Simulation summary

Task: estimate the r2SCAN result for a (001)-oriented NbRuB surface [Pmma, #51].
Answer: work function φ 4.83 eV

Task: estimate the r2SCAN result for Sc2SeS2 [Immm].
Answer: κL along a at 300 K (BTE, r2SCAN) 12.58 W/m-K, r2SCAN lattice thermal conductivity κL in the b direction at 300 K from the phonon Boltzmann equation 9.76 W/m-K, c-axis phonon thermal conductivity κph at T = 300 K (Boltzmann transport equation, r²SCAN meta-GGA) 7.47 W/m-K, r2SCAN BTE mean free path Λ50 at 50% thermal conductivity accumulation at 300 K 36.5 nm, isotope-pure κph at T = 300 K, averaged over directions (BTE, r2SCAN) 10.09 W/m-K and four-phonon contribution to the total scattering rate of heat-carrying phonons at 300 K (BTE, r2SCAN) 13.7 %

Task: estimate the r2SCAN result for AgCu2VSe4 [P-42m, #111] (temperature: 300).
Answer: c-axis phonon thermal conductivity κph at T = 300 K (Boltzmann transport equation, r²SCAN meta-GGA) 2.54 W/m-K

Q: What does r2SCAN give for ordered W0.5Mo0.5B4 [P-6m2, #187]?
A: The TD-DFT reflectivity R at λ = 58.4 nm is 43.6 %, the TD-DFT reflectivity R at λ = 30.4 nm is 0.76 %, the TD-DFT optical penetration depth δp at λ = 58.4 nm is 6.5 nm and the TD-DFT optical penetration depth δp at λ = 30.4 nm is 21.4 nm.

Q: What does r2SCAN give for a (110)-oriented half-Heusler ZrRhBi surface?
A: The specific surface energy is 1.47 J/m^2.

Q: What does Boltzmann equation in PET-MAD, on a structure that the potential relaxed and DFT didn't give for CdInPS [P3m1, #156] (temperature: 300)?
A: The directionally averaged lattice contribution to the thermal conductivity at 300 K (MLFF + BTE) is 18.00 W/m-K, the BTE-calculated κ_latt in the direction of easiest heat flow at 300 K (ML interatomic potential) is 18.12 W/m-K, the lattice thermal conductivity along the least conductive direction at 300 K (BTE, machine-learned potential) is 17.74 W/m-K, the ratio of κL along the most conductive direction to that along the least conductive at 300 K (Boltzmann transport, ML interatomic potential) is 1.02, the mean lattice contribution to the thermal conductivity at 300 K with all elements monoisotopic (Boltzmann equation, machine-learnt potential) is 18.55 W/m-K and the mean ratio of phonon linewidth to phonon frequency at 300 K from the Boltzmann equation with MLIP force constants is 0.69 %.

Q: What does r2SCAN give for Zr4Al2C5 [P-3m1, #164] (spin-orbit: if heavy)?
A: The electrical resistivity due to phonon scattering at 300 K in the direction of highest conductivity (r²SCAN plus any spin-orbit coupling correction) is 57.83 μΩ·cm, the ρ_max/ρ_min over directions (r2SCAN, SOC-corrected where applicable) is 3.32, the electrical resistivity due to phonon scattering at 77 K in the Ziman approximation, using r2SCAN with any correction for spin-orbit interaction is 7.67 μΩ·cm, the phonon-limited TCR at 300 K is 0.432 % per K, the Drude relaxation time at 300 K (r2SCAN, with any spin-orbit correction) is 5.4 fs and the Drude plasma frequency from r2SCAN, SOC-corrected where applicable is 3.48 eV.

Q: What does r2SCAN give for a (01-15)-oriented SrW6Br6Cl8 surface [R-3, #148] (remark: may be polar)?
A: The specific surface energy is 0.23 J/m^2.